Calculated properties

1. zinc telluride (ZnTe) in F-43m, (111) extrinsic stacking fault: HSE06 on r2SCAN geometries (remark: not checked against measurements) fault energy per unit area 17.3 mJ/m²
2. HfOsSi in P-62m: LAK (remark: not checked against measurements; the lattice has imaginary phonons at 295 K in one or more functionals) ballistic conductance per unit area across the (0001) plane 0.812 ×10¹⁵ S/m², ballistic conductance per unit area across the (10-10) plane 0.262 ×10¹⁵ S/m², ballistic conductance per unit area across the (11-20) plane 0.260 ×10¹⁵ S/m², ballistic conductance per unit area across the (10-11) plane 0.708 ×10¹⁵ S/m², orientation-averaged ballistic conductance per unit area 0.509 ×10¹⁵ S/m²
3. amorphous Al2O3 on monolayer WSe2, O atom (bonded to 4 Al at 1.78 to 2.05 Å; 3.1 Å into the amorphous Al2O3 from the interface) in a stack: HSE06 on HSE06+D3(BJ) geometries (remark: one small model of the interface) q_IAO(O) in the ground state -0.89 e
4. a 6-atom Co cluster on bare TiN(111), ending in Ti, lowest form found, unreacted with the surface: r2SCAN+rVV10 (remark: this method missed its lab check; the program warned about an electronic state; the slab's magnetism may be an artefact; a cluster changed between flat and heaped in this method) E_(N−1) + E1 − EN (adsorbed clusters and isolated adatom) 0.63 eV
5. clean Ru(0001) surface, reaction Ru(dmbd)(CO)3 → Ru(dmbd)(CO)3* (between the inhibitors; Ru(dmbd)(CO)3 = tricarbonyl(2,3-dimethylbutadiene)ruthenium) at a full inhibitor layer of pyridine (bound by pyridine → pyridine*; 2.5 per nm²), 1.57 nm² surface unit cell: rev-vdW-DF2//r2SCAN+rVV10 (remark: not checked against measurements; other bonds change too; the inhibitors move aside, over an unknown barrier) E(adsorbed products) − E(separated reactants) -2.25 eV
6. gas-phase silylation TS for Nb(CH3)3Cl2 + Si2H6 → Nb(SiH3)(CH3)3Cl + SiH3Cl, reaction path with 2S+1 = 1: ωB97X-D3(BJ) bond-breaking Nb···Cl distance 2.65 Å, Nb-Cl Mayer bond order (breaking bond) 0.49, length of the Si-Si bond being cleaved 2.48 Å, Mayer BO (Si-Si, breaking) 0.61, forming Nb–Si bond length 2.88 Å, BO_Mayer(Nb–Si) of the forming bond 0.46
7. amorphous Si3N4 film surface with NH2 and NH site densities of 4.3 and 4.3 nm⁻², respectively, reaction N-H* + HfCl4 → N-HfCl3* + HCl at a full inhibitor layer of butyltrihydroxysilane (bound by Si(nBu)(OH)3 + NH2* → SiC4H11O3* + NH3; 3.4 per nm²), less one molecule per cell,, 1.16 nm² surface unit cell: HSE06-D3(BJ)//r2SCAN+rVV10 (remark: not checked against measurements; its edge-sharing tetrahedra may be unusually reactive; one patch of a glass that a learned potential made; the reference layer relaxed to a lower form; the separated products may be too high; the slab has a lower form) reaction energy to the fully separated products, referenced to the separated reactants 0.52 eV
8. O⁺ fragment ion production via e⁻ + SbOCl2 → SbCl2 + O⁺ + 2e⁻ in the gas phase: CCSD(T)//ωB97X-D3(BJ) (remark: not checked against measurements) 0 K thermochemical limit for the reaction 16.45 eV
9. Pca2_1 Hf0.5Zr0.5O2 (001) slab in vacuum (6 cation layers), polar axis c, Hf and Zr in alternate planes, at -1.5% biaxial strain, bare, faces named by its polarization as cut: r2SCAN+rVV10 (remark: not checked against measurements; the film left that phase as it relaxed, and what it became depends on the search) ⟨M–O⟩ bond length of 2-coordinated O at the positive polar (P⁺) termination 2.02 Å, mean Bader charge qB of μ_2-O at the surface on the positive side of the polarization -1.28 e, ⟨M–O⟩ bond length of 3-coordinated O at the positive polar (P⁺) termination 2.05 Å, mean Bader charge qB of μ_3-O at the surface on the positive side of the polarization -1.27 e, ⟨M–O⟩ bond length of 4-coordinated O at the positive polar (P⁺) termination 2.23 Å, mean Bader charge qB of μ_4-O at the surface on the positive side of the polarization -1.36 e
10. the reaction Ti(Cp)* + H* → Ti* + CpH* on Al-terminated Al3Ti(110): RPBE//rev-vdW-DF2 (remark: this method puts whole depositions too far uphill) reaction energy with each species adsorbed separately 2.18 eV
11. bare Cu(111), reaction Hf(OtBu)4 → Hf(OtBu)3* + OtBu* (Hf(OtBu)4 = tetrakis(tert-butoxo)hafnium) at a full inhibitor layer of ethanol (bound by EtOH → C2H5O* + ½ H2; 4.7 per nm²), 1.48 nm² cell, gas at 10 Pa: transition-state theory on r2SCAN+rVV10 (remark: not checked against measurements; the inhibitors move aside, over an unknown barrier; with estimated vibrations) base-10 logarithm of the Arrhenius A factor for reaction from the adsorbed precursor state in s⁻¹ at 250 °C 12.7, log10(k/s⁻¹) from the adsorbed state at 250 °C -17.4
12. a-SiO2 with a surface OH coverage of 4.1 per nm², inhibitor layer of ethanol (bound by EtOH + OH* → C2H5O* + H2O), 1.45 nm² surface unit cell: HSE06-D3(BJ)//r2SCAN+rVV10 (remark: r2SCAN+rVV10 missed its lab check on layers' densities and losses; one patch of a glass that a learned potential made; the slab has a lower form; this layer may not form) saturation packing density, limited by available sites or by a loss of over 0.5 eV in energy gain relative to the first molecule 3.4 molecules per nm²
13. tetragonal (P42/nmc) Hf0.5Zr0.5O2 with Ce on 12.5% of the cation sites, clamped to the polar phase's (001) plane at 0% biaxial strain, in its own lowest orientation, one quasi-random Hf14Zr14Ce4O64 cell: DFT-LDA (remark: not checked against measurements) shortest lattice parameter of the pseudocubic cell 5.050 Å, intermediate pseudocubic lattice parameter 5.052 Å, longest cell edge in the pseudocubic setting 5.230 Å
14. first intermediate in the aqueous cleavage of the Si-N bond of Si(OSiH3)(NH2)2-NHSiH3 (a cluster model of silicon oxynitride) by water, 3 further explicit waters, in pure water, associative path; at this point: adduct: B3LYP-D4/C-PCM Si(central)–N(leaving) bond length 1.734 Å
15. monoclinic hafnium dioxide in P21/c, P substituting for O, P relaxed away from the three-coordinate oxygen site, resembling a vacancy–interstitial complex, +5 charge state, 1×10²⁰ defects per cm³, electron–phonon scattering not included, axes a, b, c in order of increasing length: HSE06 (partly with r2SCAN force constants) + T-matrix and Boltzmann transport (remark: the same calculation in r2SCAN missed its lab check on dopants that give free carriers; the defect's scattering is probably a little low; the host's anharmonic force constants fit less well than usual) lattice thermal conductivity along the a axis at 300 K 9.08 W/mK, phonon thermal conductivity in the b direction at 300 K 9.44 W/mK, κ_lat normal to the ab plane at 300 K 7.99 W/mK
16. O in place of one Si atom in the top plane of the Si-terminated IrSi(011) surface, axes b < a < c, O relaxes off the site: rev-vdW-DF2 (remark: a whole plane shifted sideways, so it may depend on the slab's size) height of O relative to the top atomic plane of the clean surface 0.78 Å, off-site displacement of O 1.72 Å, shortest d(O–Si) 1.65 Å, shortest d(O–Ir) 2.07 Å, net charge on oxygen (Bader partitioning) -1.18 e, maximum displacement of the host atoms 1.20 Å
17. gaseous CuCp(OH)⁺, triplet, cation of: (cyclopentadienyl)(hydroxo)copper: r2SCAN-D4//ωB97X-D3(BJ) (remark: the singlet is spin-contaminated, so the true gap is probably about twice this) singlet–triplet electronic energy gap (ES − ET) 0.22 eV
18. klockmannite cupric selenide, r2SCAN lattice parameters and atomic positions: LAK product of bulk resistivity and electron mean free path for current along a, with constant mean free path 17.7 ×10⁻¹⁶ Ω m², ρ₀λ product along c (constant mean free path approximation) 113 ×10⁻¹⁶ Ω m², resistivity × mean free path (constant MFP, based on direction-averaged conductivity) 24.6 ×10⁻¹⁶ Ω m²
19. polar Pca2₁ Hf0.5Zr0.5O2 containing Ba on 3.12% of cation sites together with compensating O-site vacancies on 1.56% of O sites, one Zr16Hf15BaO63 quasi-random supercell as a single-domain (001) film, equibiaxial strain of -1%, Voigt axes set with 1 on the long axis and 3 on the polarization vector counted from the fluorite structure: r2SCAN+rVV10 clamped-ion piezoelectric constant e33 0.61 C m⁻², e33^int -1.87 C m⁻², clamped-ion elastic stiffness constant c33 430 GPa
20. AlClF(a) → AlCl(a) + F(a) on the Al-terminated (100) face of RuAl: optB88-vdW//rev-vdW-DF2 (remark: the same calculation in rev-vdW-DF2 missed its lab check) energy barrier for the surface reaction from the adsorbed initial state 0.59 eV
21. the reaction AlHI2* → AlI2* + H* on Al/Sc-terminated Al3Sc(111): harmonic transition-state theory on r2SCAN+rVV10//rev-vdW-DF2 (remark: the same calculation in rev-vdW-DF2 missed its lab check on barriers) lg(k_fwd/s⁻¹) at 200 °C 10.7, lg(k_fwd/s⁻¹) at 300 °C 11.1, lg(k_fwd/s⁻¹) at 400 °C 11.4, base-10 logarithm of the per-site reverse rate constant in s⁻¹ at 300 °C and unit coverages 9.3, log10 of the reaction probability per gas-surface collision at 300 °C 0.0
22. sulfur segregated at the Ir(111)∥TiN(001) coincidence interface, solute at the most compressed of the Ir sites, 1.02 nm² of interface per solute, matching 16:11 surface unit cells, rotated 4.3°, TiN at 3.6% and 0.3% strain: r2SCAN meta-GGA (remark: not checked against measurements; an idealized interface, with no sites tried inside the TiN) E_seg relative to a substitutional site in bulk Ir (negative if bound) -0.44 eV
23. bare Si(100), with buckled dimers (p(2×2)) versus amorphous Si3N4 with 4.3 NH2 and 4.3 NH per nm², initial uptake of BCl3 with no inhibitor, precursor at 10 Pa: transition-state theory on r2SCAN+rVV10 (no better than guessing on published processes) (remark: this method missed its lab check on sticking probabilities; first steps on ideal surfaces, not a film's selectivity; one patch of a glass that a learned potential made; the slab has a lower form; this approach missed its lab check on selectivity; uptake on bare Si may be too high) log10 of the uptake-rate selectivity for bare Si over Si3N4 at 400 °C -0.1
24. gas-phase dissociation Ru(allyl)Br(CO) → RuBr(CO) + allyl: ωB97M-V//ωB97X-D3(BJ) (remark: not checked against measurements; a ground state's spin is unsure) bond cleavage energy at 0 K 3.16 eV